| Formula | Space group | Case | Method | Remark | Result |
|---|---|---|---|---|---|
| Si(100)-(2×1), with one H on each dimer atom | - | etch step H2O2(g) → H2O (near the surface, with no covalent bond to it) + O (on the site's own Si and its neighbour Si), with the surface's Si-Si (the named bond) parted (the first reaction of H2O2 near the Si-Si dimer bond of (*Ge)(*Si)(*SiH)SiH; Ge in place of one of the site's Si neighbours), 1.18 nm² cell | r²SCAN+rVV10 | - | ZPE correction to the activation energy from the adsorbed state -0.05 eV; difference in zero-point vibrational energy between the transition state and the separated reactants -0.02 eV; ΔZPE_ads (before reaction) 0.03 eV; change in zero-point energy from the separated reactants to the product 0.05 eV |
| CH3NH2 adsorbed on Mo/Si-terminated tetragonal MoSi2(110) | - | - | detailed balance with unit sticking on rev-vdW-DF2 | this method missed its lab check on binding energies | log10 of the desorption rate constant in s⁻¹ at 200 °C 3.0; log10 of the desorption rate constant in s⁻¹ at 300 °C 5.3; log10 of the desorption rate constant in s⁻¹ at 400 °C 6.9 |
| substrate-free Hf0.5Zr0.5O2 film with a thickness of 8 cation layers, cut parallel to the (011) plane of the polar Pca21 crystal | - | polarization along the c axis, alternating Hf/Zr layers, per 37 Å² surface cell: 4 adsorbed H2O per side, 1 H⁺ moved from the positive to the negative side | one-shot HSE06 on r²SCAN+rVV10 orbitals and geometries | this method missed its lab check; some molecules are loosely bound and turn easily; sensitive to the arrangement of H; the k-mesh can miss a band edge | IP (bulk VBM, P⁺ surface) 7.86 eV; ionisation potential from the bulk valence band maximum at the negatively polarised face 6.59 eV |
| the gas-phase reaction InMe2(iPr-amd) → InMe2 + iPr-amd | - | iPr-amd: N,N'-diisopropylacetamidinato | ωB97M-V//PBE0-D3(BJ) | not checked against measurements | enthalpy of bond dissociation at 298 K 365.9 kJ/mol; Δ_rG (298 K, 1 bar) 306 kJ/mol; Δ_rG (500 K, 1 bar) 262 kJ/mol; Δ_rG (700 K, 1 bar) 219 kJ/mol |
| amorphous SiO2 with one OH group per six Si atoms (Si36O75H6 model) | - | one H2 molecule, one supercell's bottleneck, ring window of 9 Si + 9 O atoms, centered 1.98 Å from the nearest atom of the guest-free host, minimum contact distance d(H–H) = 2.04 Å | transition-state theory on r²SCAN+rVV10 | not checked against measurements; the glass is a bond-switching model; uncertain by an order of magnitude or more; a real film may be far more permeable | base-10 logarithm of the gas permeability of that cell in mol/(m·s·Pa) at 25 °C in the dilute limit -22.4; base-10 logarithm of the gas permeability of that cell in mol/(m·s·Pa) at 200 °C in the dilute limit -19.0; base-10 logarithm of the gas permeability of that cell in mol/(m·s·Pa) at 400 °C in the dilute limit -17.3 |
| H2S adsorbed on Cu(100), with half a layer of Cl in fourfold hollows (c(2×2)) | - | molecularly adsorbed at 0.99 per nm² | r²SCAN+rVV10 | - | distortion energy of the surface on adsorption 0.00 eV; adsorbate strain energy (distortion/interaction analysis) 0.00 eV; interaction term of the adsorption energy, with adsorbate and surface in their deformed geometries -0.17 eV; nonlocal dispersion contribution to the adsorption energy -0.11 eV; change in zero-point energy upon adsorption 0.02 eV; highest harmonic vibrational frequency of the adsorbate 2709 cm^-1 |
| 180° domain wall of (010) orientation in Hf0.5Zr0.5O2 in its polar orthorhombic Pca2_1 structure | - | with the tetragonal pattern reversed and the polar layers shifted by half a cell, cations ordered in planes that alternate along c | r²SCAN+rVV10 | not checked against measurements | domain wall formation energy per unit area 376.4 mJ/m²; barrier for the whole wall to move one step, with oxygen staying in its cation tetrahedron 333.9 mJ/m²; change in polarization across the wall, with oxygen staying in its cation tetrahedron 107.8 μC cm⁻²; expansion normal to the domain wall 5 pm |
| aqueous-phase hydrolysis of the Si-O linkage by H3O⁺ in the Si(OSiH3)(OH)2-OSiH3 cluster representing SiO2 | - | explicit solvation by 3 further H2O, 1 mol dm⁻³ etchant, by an associative mechanism | LC-ωPBE-D3(BJ)/SMD//B3LYP-D4 | this method missed its lab check; probably too high, as the hydronium must stay beside the bond | Gibbs free energy change from the separated reactants to the product complex at 25 °C 54.9 kJ/mol |
| InGaZnO4 (indium gallium zinc oxide) | P2/m, No. 10 | nearest-neighbor Vac_In–Al_Zn pair, Ga and Zn ordered in rows, charge -1, spin 1/2, on the In site with 6 O at a mean 2.19 Å, about Cs symmetry, nucleus: Al with 4 O at 1.75 to 1.84 Å, part of the defect, 5.74 Å from the atom with the most spin | HSE06 | the isotropic part lacks core polarization | aluminum-27 A-tensor principal value closest to zero -0.08 MHz; intermediate-magnitude principal component of A(²⁷Al) -0.13 MHz; principal ²⁷Al hyperfine coupling of largest magnitude 0.20 MHz |
| V_O defect in amorphous In-Ga oxide, In/Ga = 2/1 | - | 180-atom cell, configuration 2 | HISS + transition-state theory with r²SCAN prefactors | a learned potential made the glass; not checked against measurements | common logarithm of the defect's diffusion coefficient in cm² s⁻¹, charge state +2, 100 °C -19.3; common logarithm of the defect's diffusion coefficient in cm² s⁻¹, charge state +2, 200 °C -15.5; common logarithm of the defect's diffusion coefficient in cm² s⁻¹, charge state +2, 300 °C -13.0; common logarithm of the defect's diffusion coefficient in cm² s⁻¹, charge state +2, 400 °C -11.3 |
| gas-phase dissociative ionization e⁻ + GaMe(iPr) → Ga(iPr) + CH3⁺ + 2 e⁻ | - | - | CCSD(T)//ωB97X-D3(BJ) | not checked against measurements | thermochemical onset at 0 K 11.23 eV |
| AlH2(CH3) adsorbed on an aluminum-terminated γ-TiAl(110) slab | - | - | rev-vdW-DF2 | - | change in zero-point energy upon adsorption 0.05 eV; q_ads (Bader) -1.16 e; adsorption-induced work function change at a coverage of one adsorbate per 1.37 nm² -0.02 eV; highest harmonic wavenumber of the adsorbate 3010 cm^-1 |
| rutile GeO2 | P42/mnm | vacancy of O, in its lowest form at each charge | DD-r²SCAN | not checked against measurements | (0/2+) charge transition level above the VBM 3.29 eV; pressure dependence of the (+2/0) level above E_V, d(E_T − E_V)/dP -5 meV/GPa; linear pressure coefficient of E_CBM − ε(+2/0) 57 meV/GPa |
| amorphous multicomponent oxide with In, Ga and Zn cations in a mole ratio of 3:1:2 | - | O atom (bonded to 2 In and 1 Zn; to 2 In and 2 Zn without the defect; 3.55 Å from the defect) at an O vacancy (charge +2; the missing O was bonded to 1 In and 2 Zn; nearest metals Zn at 2.2 Å, In at 2.6 Å, Zn at 2.9 Å, Zn at 3.2 Å and In at 3.2 Å) | r2SCAN | such values missed their lab check; a learned potential made the glass; the sign means little, as η is near 1 | C_Q (e²qQ/h) of ¹⁷O -2.72 MHz; EFG tensor asymmetry 0.92 |
| the third transition state in the aqueous cleavage of the Si-Si bond of Si(SiH3)(SnH3)(OH)-SiH3 (a cluster model of SiGeSn) by F⁻ | - | 3 further explicit waters, etchant at 1 mol/L, associative path; at this point: H transfer | ωB97M-V/SMD//B3LYP-D4 | - | IAO charge on the central Si atom 1.04 e; IAO partial charge of the leaving silicon atom -0.09 e |
| gaseous Si(OMe)3(OEt) | - | name: ethoxytrimethoxysilane | PBE0-D3(BJ)//ωB97X-D3(BJ) | not checked against measurements | IP_vert 9.75 eV; adiabatic ionization energy (AIE) 9.24 eV |